DFT (r2SCAN) gives a crystalline TiZrN<sub>2</sub> gate electrode on a-Al<sub>2</sub>O<sub>3</sub>, interfacial oxygen 2 nm⁻² (remark: a learned potential made the glass) a work function of the parted electrode of 4.645 eV and a unrelaxed work of separation of 3.265 J/m².

DFT (r2SCAN) gives a largely disordered ScTi gate electrode on a-HfO<sub>2</sub>, interfacial oxygen 7 nm⁻² (remark: a learned potential made the glass) a work function of the parted electrode of 3.252 eV.

DFT (r2SCAN) gives W3Rh on amorphous HfSiO4 (remark: a learned potential made the glass) a work function of the parted electrode of 4.308 eV and a unrelaxed work of separation of 1.732 J/m².

DFT (r2SCAN) gives a Nb<sub>3</sub>Ni gate electrode on a-HfO<sub>2</sub> (remark: a learned potential made the glass) a work function of the parted electrode of 3.928 eV and a unrelaxed work of separation of 2.905 J/m².

DFT (r2SCAN) gives a crystalline HfZrC<sub>2</sub> gate electrode on a-HfO<sub>2</sub>, interfacial oxygen 4.5 nm⁻² (remark: a learned potential made the glass) a work function of the parted electrode of 4.651 eV.

DFT (r2SCAN) gives a crystalline Hf<sub>3</sub>NbN<sub>4</sub> gate electrode on a-HfO<sub>2</sub>, interfacial oxygen 2 nm⁻² (remark: a learned potential made the glass) a work function of the parted electrode of 4.788 eV and a unrelaxed work of separation of 4.218 J/m².

DFT (r2SCAN) predicts that a crystalline PtTa gate electrode on a-ZrO<sub>2</sub>, interfacial oxygen 4.5 nm⁻² (remark: a learned potential made the glass) has a work function of the parted electrode of 5.744 eV and a unrelaxed work of separation of 4.221 J/m².

DFT (r2SCAN) predicts that crystalline MgTi on amorphous Al2O3 (remark: a learned potential made the glass) has a work function of the parted electrode of 3.666 eV and a unrelaxed work of separation of 2.994 J/m².

DFT (r2SCAN) predicts that a Mo<sub>3</sub>Sc gate electrode on a-ZrO<sub>2</sub> (remark: a learned potential made the glass) has a work function of the parted electrode of 3.289 eV and a unrelaxed work of separation of 3.714 J/m².

DFT (r2SCAN) gives a largely disordered AlHf gate electrode on a-ZrO<sub>2</sub>, interfacial oxygen 4.5 nm⁻² (remark: a learned potential made the glass) a work function of the parted electrode of 3.958 eV.

DFT (r2SCAN) predicts that a Cr<sub>3</sub>Ru gate electrode on a-Al<sub>2</sub>O<sub>3</sub> (remark: a learned potential made the glass) has a work function of the parted electrode of 4.133 eV and a unrelaxed work of separation of 2.347 J/m².

DFT (r2SCAN) gives a NbTa gate electrode on a-HfSiO<sub>4</sub> (remark: a learned potential made the glass) a work function of the parted electrode of 3.714 eV and a unrelaxed work of separation of 2.151 J/m².